Calculated properties

1. tetragonal Cs2GeClBr5 (I4mm, #107): DFT-PBEsol (remark: without LO-TO splitting) highest-frequency Γ mode without LO–TO splitting 273 cm^-1
2. omega-Nb (P6/mmm, #191), [1-100] axis strained by +3%, remaining dimensions unchanged: DFT-HSE06 (remark: without LO-TO splitting) highest-frequency Γ mode without LO–TO splitting 190 cm^-1